Calculated properties

Formula & Space group & Method & Bulk resistivity at room temperature [uOhm cm] \\
\hline
ScCuGa$_5$ & #123 & r²SCAN & 17.9 \\
Sc$_2$MgO & #166 & r²SCAN & 49.8 \\